Simulation summary

At the DFT (PBEsol) level, orthorhombic intermetallic SrMg2Cu2 (Fmmm, orthorhombic) shows a mean density of states in a window of roughly ±0.4 eV centred on EF of 0.533 states/eV per atom and a highest Gamma-point phonon wavenumber of the calculated cell of 269.0 cm-1.
According to r²SCAN+D3(BJ)-ATM, NaLi2Se3S6 (Imm2) has a mean density of states in a window of roughly ±0.4 eV centred on EF of 0.194 states/eV per atom.
At the mBEEF level, tetragonal intermetallic LaAg4 (I4/mmm, tetragonal) shows a mean density of states in a window of roughly ±0.4 eV centred on EF of 0.428 states/eV per atom.
According to hybrid DFT (HSE06), tetragonal In2TeN (P4/mmm, tetragonal) has a mean density of states in a window of roughly ±0.4 eV centred on EF of 0.218 states/eV per atom.
According to hybrid DFT (HSE06), monoclinic intermetallic Sr2CaIn3Bi6 (C2/m, monoclinic) (+3% shear strain between [001] and [010]) has a mean density of states in a window of roughly ±0.4 eV centred on EF of 0.387 states/eV per atom, a strain-induced change in total energy of 1.008 meV per atom and a shear stress σs of 0.370 GPa.
At the DFT (LDA) level, PbGe5Si2 (Pmm2) shows a mean density of states in a window of roughly ±0.4 eV centred on EF of 0.074 states/eV per atom.
According to DFT (r2SCAN), orthorhombic Ba2FeO3 (barium iron oxide) (Immm, orthorhombic) has a mean density of states in a window of roughly ±0.4 eV centred on EF of 0.116 states/eV per atom, an electron spin polarization in an energy window around EF of 27.56 % and a maximum local spin moment of 3.472 Bohr magnetons.
According to DFT (LDA), tetragonal Nb2VC3 (niobium vanadium carbide) (P4/mmm, tetragonal) has a mean density of states in a window of roughly ±0.4 eV centred on EF of 0.486 states/eV per atom.
According to DFT (r2SCAN), tetragonal CrNi2PtN (chromium nickel platinum nitride) (P4/mmm, tetragonal) has a mean density of states in a window of roughly ±0.4 eV centred on EF of 0.799 states/eV per atom, an electron spin polarization in an energy window around EF of 6.24 %, a highest Gamma-point phonon wavenumber of the calculated cell of 620.1 cm-1 and a maximum local spin moment of 2.371 Bohr magnetons.
At the r²SCAN-L level, Sc2MoAl2Ga (C2/m) shows a mean density of states in a window of roughly ±0.4 eV centred on EF of 0.701 states/eV per atom and an E_mix (ref. Sc2MoAl3 and Sc2MoGa3, both R-3m) of -5.708 meV per atom.
At the optB86b-vdW+SOC level, tetragonal NbVBr6 (niobium vanadium bromide) (I4/mmm, tetragonal) shows a mean density of states in a window of roughly ±0.4 eV centred on EF of 0.681 states/eV per atom, a maximum local spin moment of 2.257 Bohr magnetons and a maximum on-site orbital magnetic moment (absolute value) of 0.141 Bohr magnetons.
At the DFT (r2SCAN) level, trigonal TaVN2 (tantalum vanadium nitride) (P31m, trigonal) (on the lattice of TaNbN2) (remark: doubtful) shows a mean density of states in a window of roughly ±0.4 eV centred on EF of 0.280 states/eV per atom.
According to DFT (LDA), rhombohedral SbRuO3 (R3c, rhombohedral) has a mean density of states in a window of roughly ±0.4 eV centred on EF of 0.455 states/eV per atom.
At the DFT (PBEsol) level, In7Pb2 (P-31m) shows a mean density of states in a window of roughly ±0.4 eV centred on EF of 0.453 states/eV per atom and a highest Gamma-point phonon wavenumber of the calculated cell of 108.3 cm-1.
According to mBEEF, antiperovskite La3AlC has a mean density of states in a window of roughly ±0.4 eV centred on EF of 0.675 states/eV per atom.
At the r²SCAN+D3(BJ) level, orthorhombic VMo2TaS8 (vanadium molybdenum tantalum sulfide) (Pmm2, orthorhombic) (+4.5% shear strain between [010] and [100]) shows a mean density of states in a window of roughly ±0.4 eV centred on EF of 0.470 states/eV per atom, a strain-induced change in total energy of 1.295 meV per atom and a shear stress σs of 0.449 GPa.
According to LDA (VWN), TiTeSe (Cm) has a mean density of states in a window of roughly ±0.4 eV centred on EF of 0.482 states/eV per atom.
At the HSE12s level, tetragonal HfGeSe4 (I41/a, tetragonal) shows a mean density of states in a window of roughly ±0.4 eV centred on EF of 0.121 states/eV per atom.
At the AM05 level, tetragonal intermetallic NbIr2Pt (P4/mmm, tetragonal) shows a mean density of states in a window of roughly ±0.4 eV centred on EF of 0.553 states/eV per atom and an E_mix (ref. NbIr3 and NbPt3, both Pm-3m) of 1.706 meV per atom.
At the rev-vdW-DF2 level, tetragonal intermetallic ScZr4 (I4/m, tetragonal) shows a mean density of states in a window of roughly ±0.4 eV centred on EF of 1.429 states/eV per atom.
According to DFT (r2SCAN), orthorhombic intermetallic Sr2MgCdAl8 (Immm, orthorhombic) has a mean density of states in a window of roughly ±0.4 eV centred on EF of 0.454 states/eV per atom, a highest Gamma-point phonon wavenumber of the calculated cell of 316.7 cm-1 and an E_mix (ref. SrMgAl4 and SrCdAl4, both P6/mmm) of 0.555 meV per atom.
According to DFT (r2SCAN), orthorhombic ordered Co5Si0.5Ge0.5 (Imm2, orthorhombic) has a mean density of states in a window of roughly ±0.4 eV centred on EF of 0.908 states/eV per atom, an electron spin polarization in an energy window around EF of -70.08 %, a highest Gamma-point phonon wavenumber of the calculated cell of 335.9 cm-1, a maximum local spin moment of 1.812 Bohr magnetons and an E_mix (ref. Co5Si and Co5Ge, both P-62m) of 0.174 meV per atom.
According to DFT (r2SCAN), C14 Be2W has a mean density of states in a window of roughly ±0.4 eV centred on EF of 0.222 states/eV per atom.
According to DFT (LDA), tetragonal Ba2SrMgO (barium strontium magnesium oxide) (P4/mmm, tetragonal) has a mean density of states in a window of roughly ±0.4 eV centred on EF of 0.809 states/eV per atom and a highest Gamma-point phonon wavenumber of the calculated cell of 230.4 cm-1.